Calculated properties

When tetragonal platinum gold oxide Pt2AuO6 (#136) is calculated with r2SCAN meta-GGA, the ΔE_f is -0.33 eV atom⁻¹.

When rhombohedral magnesium indium phosphide Mg3InP3 (#160) is calculated with HSE06 hybrid DFT, the ΔE_f is -0.59 eV atom⁻¹.